rev-vdW-DF2 predicts that the CO₂* → CO* + O* step on an Rh(111) surface pre-dosed with 9.9 CO per nm² (surface cell area 1.01 nm²) (remark: the barrier may be too high, as the path starts above the reactants' lowest state) has a stretched O-C bond length in the TS geometry (bond breaking) of 1.82 angstrom, a modulus of the imaginary harmonic frequency of the transition structure on a rigid slab of 397 cm⁻¹, a q_Bader(ads) at the TS of -0.61 e and an E_ZPE(TS) − E_ZPE(IS) of -0.06 eV.